First-principles data

With DFT-r2SCAN, we obtain for the (1 0 0) face of tetragonal NiCrSrP2 (#119) (d_slab = 11.4 Å) a density of states within about 0.2 eV of the Fermi level of 0.344 states/eV per atom, a spin polarisation near the Fermi level of 39.25 % and a largest spin moment on one atom of 2.994 μB.